Computed values

Al1 In1 Sb2 in No. 33; r2SCAN+rVV10; bulk modulus B_0: 51 GPa
Cu3Ga2IrO6 in C2/m; r²SCAN; bulk modulus B_0: 177 GPa
Al1 Ca4 Si3 in No. 44; r²SCAN; bulk modulus B_0: 52 GPa
Ag2 Ge1 Mg1 Te4 in No. 121; r2SCAN+rVV10; bulk modulus B_0: 45 GPa
WOS in R3m; r2SCAN+D4; bulk modulus B_0: 82 GPa
LiZnBeAlSe4 in Pc; r2SCAN+rVV10; bulk modulus B_0: 57 GPa
MnAl (manganese aluminum) in No. 12; r²SCAN; bulk modulus B_0: 96 GPa
Cu3 Ir2 in No. 164; r²SCAN; bulk modulus B_0: 227 GPa
Ba1 La4 Sb3 Te5 Y3 in No. 123; r2SCAN+rVV10; bulk modulus B_0: 56 GPa
As1 In1 Mg1 Te1 in No. 29; r2SCAN+rVV10; bulk modulus B_0: 47 GPa
B15 C24 N13 in No. 174; r²SCAN; bulk modulus B_0: 133 GPa
W5N8 in P63/mmc; r²SCAN; bulk modulus B_0: 248 GPa
Ba2TiO3(O2) in P212121; r²SCAN; bulk modulus B_0: 68 GPa
BeInAl2AsSe4 in P1; r2SCAN+rVV10; bulk modulus B_0: 48 GPa
Mn2 Mo3 N8 Ni3 in No. 8; r²SCAN; bulk modulus B_0: 266 GPa
Ge1 O1 Se2 Sr1 in No. 19; r2SCAN+rVV10; bulk modulus B_0: 27 GPa
Ru3 Sc2 Sn2 in No. 139; r²SCAN; bulk modulus B_0: 143 GPa
Ba1 La3 Sb2 Te2 in No. 123; r2SCAN+rVV10; bulk modulus B_0: 51 GPa
Ba1 In3 Ru1 in No. 221; r²SCAN; bulk modulus B_0: 66 GPa
Cs16K2Ti4O17 in P-1; r²SCAN; bulk modulus B_0: 24 GPa
As1 Cs3 Ga2 Se3 in No. 62; r2SCAN+rVV10; bulk modulus B_0: 20 GPa
Co1 Ir3 Tc6 in No. 11; r²SCAN; bulk modulus B_0: 329 GPa
Be2 Cd1 S3 in No. 36; r²SCAN; bulk modulus B_0: 83 GPa
Ba1 Pt4 in No. 166; r²SCAN; bulk modulus B_0: 149 GPa